Computed values

We ran r²SCAN on Sc7O6N2 (Cmcm) and found that its magnetization M is 0.00 Bohr magnetons per atom.
We ran the study of a defect (r²SCAN, against HSE06's band edges) on S vacancy in Be4Al6O12S (I-43m) and found that its defect formation enthalpy at mid-gap E_F under the growth conditions most favourable to the defect is 0.19 eV.
We ran BEEF-vdW, on RPBE's structures on the (0001) surface plane of NiAg6Au17 (P-62m) (slab: large) and found that its BEEF-vdW adsorption energy of COOH is -0.36 eV, its BEEF-vdW adsorption energy of HCOO is -0.65 eV and its BEEF-vdW adsorption energy of COOH relative to that of HCOO is 0.29 eV.
When In2SnO5 (Pnma) is calculated with r²SCAN, the mean atomic volume is 12.6 Å3/atom.
We ran r²SCAN+U on Gd8V7O24 (P-1) and found that its calculated VBM–CBM gap is 0.56 eV.
We ran r²SCAN+rVV10 on K2ReO3 (Immm) and found that its maximum local magnetic moment is 0.18 Bohr magnetons, its magnetic polarization J is 0.00 T and its energy gain of the FM state over the most stable alternative spin configuration is -20 meV per magnetic atom.
We ran r²SCAN+rVV10 on Cs4KAu3Cl2 (P4mm) and found that its calculated VBM–CBM gap is 1.01 eV.
We ran r²SCAN on KHf4Ta5C8Sb2 (R-3m) and found that its calculated VBM–CBM gap is 0.00 eV.
We ran r²SCAN on HfTaSe4 (P2/m) (element: Se) and found that its average screening-induced shift of the selenium 3d5/2 level is 0.32 eV.
We ran r²SCAN on Zr7CuC6 (R-3) and found that its magnetization M is 0.00 Bohr magnetons per atom.
When Zn4BeS5 (I-4m2) is calculated with r²SCAN, the D_calc is 3.87 g/cm³, the ΔE vs. competing phases is 22 meV per atom and the cohesive energy is 3.45 eV/atom.
When Ga3Te2S (Cmcm) is calculated with optB86b-vdW, the magnetization M is 0.00 Bohr magnetons per atom.
When the (11-1) surface of Ca7Mn16BeAs16 (Cm) is calculated with r²SCAN, the E_surf is 0.59 J/m^2.
We ran r²SCAN+rVV10 on Rh5CuZnIn5 (Pmn2_1) (without spin polarization) and found that its mean atomic volume is 15.8 Å3/atom.
We ran r²SCAN on alpha-Ca3N2 and found that its D_calc is 2.66 g/cm³, its ΔE vs. competing phases is -63 meV per atom and its cohesive energy is 4.12 eV/atom. In the lab, Ca3N2 (Ia-3) shows a density of 2.67 g/cm³ (cubic, 298 K).
We ran r²SCAN on NiIn2 (Fddd) and found that its magnetization M is 0.00 Bohr magnetons per atom.
We ran the study of adsorption in HSE06+D4 (starting from r²SCAN's structures) on the (110) surface of cubic BAs (F-43m) (slab: large) and found that its E_ads(H) from HSE06+D4 is -0.51 eV.
We ran HSE06 on LiCa3Zn(PO4)3 (Cc) and found that its calculated E_g (direct) is 6.45 eV.
We ran r²SCAN+rVV10 on NaMg2Hf2Zr (P-6m2) and found that its mean atomic volume is 23.7 Å3/atom.
We ran r²SCAN on ScTi2W4C7 (R-3m) and found that its mean atomic volume is 10.4 Å3/atom.
We ran r²SCAN on Ag3AlF6 (C2/m) and found that its calculated VBM–CBM gap is 1.82 eV.
When Sr9Ir5O24 (R-3c) is calculated with r²SCAN, the D_calc is 6.74 g/cm³, the ΔE vs. competing phases is 23 meV per atom and the cohesive energy is 5.14 eV/atom.
When ZnNb4S8 (P6_3/mmc) is calculated with r²SCAN, the E_form is -1.23 eV/atom.
When the (0001) surface plane of ordered GaTe0.5Se0.5 (R3m) is calculated with r²SCAN, the E_surf is 0.04 J/m^2.
When graphane (CH) (P-3m1) is calculated with r²SCAN+D4, the bulk elastic modulus is 80 GPa.
We ran r²SCAN on the (1 0 0) surface plane of Ni4TlPb4Bi8 (P2_1) (without spin polarization) and found that its E_surf is 0.23 J/m^2.
When NaTl11Sr12Br24Cl12 (Cm) (no spin) is calculated with r²SCAN+rVV10, the E_form is -1.98 eV/atom.
When Mg6SbPN2 (P4/mmm) is calculated with r²SCAN, the magnetization M is 0.00 Bohr magnetons per atom.
When NbMo2O8 (P2_1/m) is calculated with r²SCAN+rVV10, the mean atomic volume is 12.9 Å3/atom.
We ran r²SCAN on FePt2Cu (P4/mmm) and found that its bulk elastic modulus is 221 GPa.
When Ti2WO7 (P2_1/m) is calculated with r²SCAN+rVV10, the shear modulus G is 64 GPa and the E is 160 GPa.
When PdHfF8 (C2/m) is calculated with r²SCAN+rVV10, the mean atomic volume is 12.5 Å3/atom.